First-principles data

When a neutral Mn vacancy (next to 6 Mn) in Nb3Mn8Si (space group P3m1) (36-atom cell, from the pure elements) is calculated with PBEsol, the energy of formation is 2.12 eV.
We ran HISS on a CuAgF6(10-10) slab (space group R-3) (6.1 Å film) and found that its magnetic moment is 0.12 μB per atom.
When Ca substituting for Nb (Ca_Nb) in cubic Laves phase Co2Nb (1 in 8) is calculated with vdW-DF3-opt1, the density of states within about 0.4 eV of the Fermi energy is 1.442 states/eV per atom.
When I substituting for Te (I_Te) (next to 1 Sn, 1 Ti and 1 Zr) in SnTiZr2Te8 (space group P2/m) (1 in 16) is calculated with LDA (remark: doubtful: it includes the strain energy of another functional's geometry), the energy of substitution is -0.96 eV.
We ran PET-OMat-S (machine-learned potential) on CuSr2 (space group I4/mcm) and found that its C44 is 5.74 GPa, its Poisson's ratio (Hill) is 0.301, its longitudinal sound speed in the polycrystalline material is 2.949 km/s, its polycrystalline shear wave velocity is 1.574 km/s and its Debye temperature Θ_D from the average sound velocity is 159.5 K.
When a neutral Ti vacancy (site 3 of 3) in Ti5TaAl2C4 (space group P-3m1) (48-atom cell, from the pure elements) is calculated with r2SCAN+SOC (remark: doubtful: it includes the strain energy of another functional's geometry), the energy of formation is 7.68 eV.
We ran PBEsol on VCaAs2O8 (space group C2/m) and found that its G_H is 44.70 GPa, its Young's modulus E in the Hill approximation is 109.2 GPa, its highest spin moment of any atom is 0.806 μ_B, its Poisson's ratio (Hill) is 0.221, its longitudinal sound speed in the polycrystalline material is 5.582 km/s and its polycrystalline shear wave velocity is 3.340 km/s.
When NiFr2H3F (space group Fmm2) is calculated with PET-MAD-S 1.6 (machine-learned potential), the polycrystalline shear wave velocity is 0.855 km/s and the Debye temperature Θ_D from the average sound velocity is 98.01 K.
We ran HSE06 on Si substituting for Sb (Si_Sb) in Pt2PdSb2 (space group R-3m) (1 in 14) and found that its density of states within about 0.4 eV of the Fermi energy is 0.307 states/eV per atom.
When Ga substituting for Sb (Ga_Sb) (site 2 of 3) in SbTe (space group P-3m1) (16.7% Ga) is calculated with rev-vdW-DF2, the computed HOMO-LUMO gap is 0.000 eV.
We ran HSE06 on C substituting for B (C_B) in Fe4LuB (space group P6/mmm) (1 in 6) and found that its net spin magnetic moment per cell is 55.55 μ_B and its highest spin moment of any atom is 2.958 μ_B.
We ran r2SCAN+rVV10 on a 2D slab of SnGeS3 (space group P21/c) (1 layer) and found that its CBM effective mass is 0.51 mₑ.
We ran SOGGA on a Ga3In2AsSb4(11-20) slab (space group R3m) (4.4 Å film) and found that its computed energy gap is 1.10 eV.
When WPd9Zn2 (space group P4/mmm) is calculated with PBEsol, the C33 is 247.4 GPa, the C44 is 100.8 GPa and the Poisson's ratio (Hill) is 0.334.
We ran GFN1-xTB (tight binding) on a neutral Ge monovacancy (V_Ge) (site 1 of 5) in SnGe11 (space group C222) (24-atom cell) and found that its density of states within about 0.4 eV of the Fermi energy is 0.324 states/eV per atom.
We ran OFR2 on Ga2Ti3O (space group P4132) and found that its density of states within about 0.4 eV of the Fermi energy is 0.449 states/eV per atom.
When a 2D slab of VOBr2 (space group Immm) (3 layers) is calculated with r2SCAN+D3(BJ), the average nearest-neighbour interatomic distance is 2.168 Å, the geometric thickness (center to center of the outermost atoms) is 16.35 Å and the average spacing between neighboring layers is 6.396 Å.
Measurements on bulk ZnSe (phase not stated) find a band gap of 2.7 eV (300 K, direct; zincblende and wurtzite not distinguished). When the (101) surface of ZnSe (space group P42/mnm) (10.4 Å film) is calculated with HSEsol, the computed energy gap is 2.87 eV.
We ran SevenNet-l3i5 (machine-learned potential) on AlTl2MgCa (space group F222) (remark: doubtful: it relaxed to a cell whose proportions differ from the given one's by over 8%) and found that its volume is 26.3 Å³/atom.
We ran optB88-vdW on a 2D slab of SnZrHfSe6 (space group R3) (1 layer) and found that its computed minimum direct energy gap is 0.627 eV.
When SrLaAsS (space group R3m) is calculated with HSE06, the ΔE_f is -2.00 eV/atom.
We ran HSEsol on the (010) surface of La5NiTe2 (space group Pbam) (18.8 Å film) and found that its computed energy gap is 0.00 eV.
We ran r²SCAN on the (100) surface of Pb3SeTe2 (space group Pmmn) (4.5 Å film) and found that its ionisation energy is 4.74 eV.
When Sn2Ge2SeTe3 (space group R3m) is calculated with r²SCAN, the lattice parameter a is 4.268 Å and the unit-cell edge length c is 44.64 Å.
We ran r²SCAN on GaInMn2La6S14 (space group P3) (remark: not the ground state) and found that its longitudinal sound speed in the polycrystalline material is 4.489 km/s, its polycrystalline shear wave velocity is 2.480 km/s and its Debye temperature Θ_D from the average sound velocity is 286.8 K.
When a neutral Ta monovacancy (V_Ta) (next to 4 Co and 8 Ru) in CoRu5Ta2 (space group P4/mmm) (32-atom cell, from the pure elements) is calculated with r²SCAN (remark: doubtful: the cells may be in different spin or electronic states, so their differences needn't come from the stated change), the energy of formation is 3.87 eV.
We ran PBEsol on a CuPt2Co(110) slab (space group P4/mmm) (7.6 Å film) and found that its specific surface energy is 2.40 J/m².
When GaAl3Zn4Ag4Te12 (space group P1) is calculated with r2SCAN+D4+SOC (remark: doubtful: it includes the strain energy of another functional's geometry), the ΔE_f is -0.41 eV/atom.
We ran PBEsol+DMFT on Ir substituting for Co in Co2FeSi (space group Fm-3m) (1 in 16) and found that its largest persistent d-electron local moment in the paramagnet is 2.533 μ_B and its maximum equal-time d-shell moment is 2.734 μ_B.
We ran r2SCAN+rVV10 on a MgC2(110) slab (space group P42/mnm) (5.5 Å film) and found that its specific surface energy is 0.91 J/m².
We ran HSE06 on HPN2 (space group P212121) and found that its computed max. energy gap near E_F is 6.394 eV and its computed HOMO-LUMO gap is 6.394 eV.
When Pb substituting for Ga (Pb_Ga) in Ga4PtRh (space group P4/mmm) (1 in 16) is calculated with PBEsol, the lattice parameter a is 4.178 Å, the unit-cell edge length c is 5.976 Å, the average nearest-neighbor distance at the 10-coordinate dopant site is 2.890 Å and the ΔV/V (per-atom volumes) is 2.878 %.